First-principles data

CsNaS2 (space group Imm2) was studied in r2SCAN meta-GGA (remark: doubtful: two programs disagree under PBEsol), where its hole mass (harmonic mean over directions) equals 2.131 m_e.

Within r2SCAN meta-GGA, orthorhombic ordered KAuSe0.5Te0.25S0.25 (space group Imm2) is found to have a hole mass (harmonic mean over directions) of 0.778 m_e.

tetragonal ZnNi6W (space group P4/mmm) ((001) plane strained biaxially by +2%, remaining dimensions unchanged) was studied in PET-OMat-S (machine-learned potential) (remark: without LO-TO splitting), where its highest zone-center phonon equals 256 cm-1.

monoclinic AuMgCsSe2 (space group P2/c) was studied in r2SCAN meta-GGA (remark: without LO-TO splitting), where its highest zone-center phonon equals 332 cm-1.

Within HSE03, hexagonal InScO2 (space group P6_3/mmc) (remark: without LO-TO splitting) is found to have a highest zone-center phonon of 595 cm-1.

Within r2SCAN meta-GGA, Mg2GeSiN4 (space group I-4) is found to have a lowest optical phonon at the zone centre (negative if imaginary) of 275.5 cm⁻¹, a mean electronic relative permittivity of 4.423, a long-wavelength refractive index (mean over directions) of 2.103 and a birefringence (extraordinary less ordinary index) of 0.073.

rhombohedral PtTa3Hf2 (space group R-3m) was studied in HSEsol, where its lowest optical phonon at the zone centre (negative if imaginary) equals 84.95 cm⁻¹.

monoclinic VAlGaInAs4 (space group Pm) (+2.4% uniaxial strain parallel to [100]) was studied in DFT (PBEsol), where its magnetic moment equals 0.25 μB/atom.